r²SCAN+rVV10 predicts that a shorted MIM structure with cobalt-terminated CoAl(001) plates and a (001)-oriented P4mm KNbO3 insulator (16 cation planes thick, ending in NbO2 below and KO above, CsCl-type CoAl strained to fit the film, abrupt single-domain model, polarized toward the top interface, at the interface that the polarization points away from) (remark: not checked against measurements) has an areal density of contacts from the film's O to the electrode's Co of 12.7 per nm², a shortest length of contacts from the film's O to the electrode's Co of 1.89 Å, a mean length of contacts from the film's O to the electrode's Co of 1.89 Å, an areal density of contacts from the film's Nb to the electrode's Co of 25.4 per nm², a shortest length of contacts from the film's Nb to the electrode's Co of 2.78 Å and a mean length of contacts from the film's Nb to the electrode's Co of 2.78 Å.